formula; space group; system; theory; atomic volume [Å^3/atom]
RuRh; C2/m; +1.6% biaxial strain in the (100) plane; DFT (PBE); 14.2
tetragonal ordered In0.75Ga0.25P; P-4m2, no. 115; under biaxial strain of -1.6% in the (001) plane; PBE+D3; 24.1